Calculated properties

r2SCAN shifted to the HSE06 gap gives FrAm(SO$_4$)$_2$ (space group P$\bar{1}$) a direct absorption edge (α = 1 μm⁻¹) of 3.49 eV, a calculated absorption onset relative to the band gap of 0.08 eV, a direct absorption edge (α = 10 μm⁻¹) of 5.86 eV, a direct contribution to the absorption coefficient at 589 nm of 0.00 per μm and an ideal solar conversion efficiency of a 0.5 micron thick PV cell without phonon-assisted absorption of 0.8 %.

r2SCAN+rVV10 shifted to the HSE06 gap gives C$_{12}$H$_8$N$_4$O$_9$ (space group P$\bar{1}$) a direct absorption edge (α = 1 μm⁻¹) of 3.28 eV, a calculated absorption onset relative to the band gap of 0.01 eV, a direct absorption edge (α = 10 μm⁻¹) of 3.37 eV, a direct contribution to the absorption coefficient at 589 nm of 0.00 per μm and an ideal solar conversion efficiency of a 0.5 micron thick PV cell without phonon-assisted absorption of 2.4 %.

r2SCAN+rVV10 shifted to the HSE06 gap gives CuNpO2(TeO3)2 (space group P-1) a direct absorption edge (α = 1 μm⁻¹) of 3.11 eV, a calculated absorption onset relative to the band gap of 0.27 eV, a direct absorption edge (α = 10 μm⁻¹) of 3.62 eV, a direct contribution to the absorption coefficient at 589 nm of 0.00 per μm and an ideal solar conversion efficiency of a 0.5 micron thick PV cell without phonon-assisted absorption of 3.2 %.

r2SCAN shifted to the HSE06 gap predicts that Ba$_2$MgF$_6$ (space group P2$_1$/c) has a direct absorption edge (α = 1 μm⁻¹) of 9.25 eV, a calculated absorption onset relative to the band gap of 0.15 eV, a direct absorption edge (α = 10 μm⁻¹) of 9.93 eV, a direct contribution to the absorption coefficient at 589 nm of 0.00 per μm and an ideal solar conversion efficiency of a 0.5 micron thick PV cell without phonon-assisted absorption of 0.0 %.

r2SCAN+rVV10 shifted to the HSE06 gap predicts that C13H10ClNO2 (space group P-1) has a direct absorption edge (α = 1 μm⁻¹) of 3.02 eV, a calculated absorption onset relative to the band gap of 0.08 eV, a direct absorption edge (α = 10 μm⁻¹) of 3.25 eV, a direct contribution to the absorption coefficient at 589 nm of 0.00 per μm and an ideal solar conversion efficiency of a 0.5 micron thick PV cell without phonon-assisted absorption of 4.2 %.

r2SCAN+rVV10 shifted to the HSE06 gap predicts that CH$_6$N$_8$O$_5$ (space group P2$_1$/m) has a direct absorption edge (α = 1 μm⁻¹) of 4.64 eV, a calculated absorption onset relative to the band gap of 0.04 eV, a direct absorption edge (α = 10 μm⁻¹) of 4.73 eV, a direct contribution to the absorption coefficient at 589 nm of 0.00 per μm and an ideal solar conversion efficiency of a 0.5 micron thick PV cell without phonon-assisted absorption of 0.0 %.

r2SCAN shifted to the HSE06 gap predicts that Ba$_2$PO$_3$N (space group Pnma) has a direct absorption edge (α = 1 μm⁻¹) of 5.11 eV, a calculated absorption onset relative to the band gap of 0.16 eV, a direct absorption edge (α = 10 μm⁻¹) of 5.72 eV, a direct contribution to the absorption coefficient at 589 nm of 0.00 per μm and an ideal solar conversion efficiency of a 0.5 micron thick PV cell without phonon-assisted absorption of 0.0 %.

r2SCAN shifted to the HSE06 gap with spin–orbit coupling gives AgBi(SO$_4$)$_2$ (space group R$\bar{3}$) a direct absorption edge (α = 1 μm⁻¹) of 4.66 eV, a calculated absorption onset relative to the band gap of 0.36 eV, a direct absorption edge (α = 10 μm⁻¹) of 4.68 eV, a direct contribution to the absorption coefficient at 589 nm of 0.00 per μm and an ideal solar conversion efficiency of a 0.5 micron thick PV cell without phonon-assisted absorption of 0.0 %.